Computed values

| compound | symmetry | case | method | remark | result |
|---|---|---|---|---|---|
| Ba2 In2 Pd3 Pt1 Tl2 | Pm, No. 6 | (1 1 -2) surface plane | DFT-r2SCAN | on the second side of (11−2), C next to Ba, Pd and Pt, O to Ba, In and Pd | r2SCAN CO2(g) dissociative chemisorption barrier 0.03 eV; ΔE‡_diss(CO2*, r²SCAN) 1.14 eV; E_TS for CO2 dissociation in r2SCAN 0.03 eV |
| Au2 In7 Na1 Rh2 | Cmm2, No. 35 | (2 0 1) surface plane | DFT-r2SCAN | on the In side of (201), C next to Rh, O to In, Na and Rh | r2SCAN CO2(g) dissociative chemisorption barrier 1.05 eV; ΔE‡_diss(CO2*, r²SCAN) 1.63 eV; E_TS for CO2 dissociation in r2SCAN 1.05 eV; r2SCAN dissociative adsorption energy of CO2 (adjacent fragments) 0.65 eV |
| Ni3InN | Pm-3m | (100) surface | DFT-r2SCAN | on the NiIn side of (100), C nearest to Ni, O to In | r2SCAN CO2(g) dissociative chemisorption barrier 0.56 eV |
| Bi1 Rh3 Sn1 | Pnma, No. 62 | (0 0 1) surface plane | DFT-r2SCAN | on (001), next to Rh | r2SCAN CO2(g) dissociative chemisorption barrier 0.72 eV; ΔE‡_diss(CO2*, r²SCAN) 0.90 eV; E_TS for CO2 dissociation in r2SCAN 0.72 eV |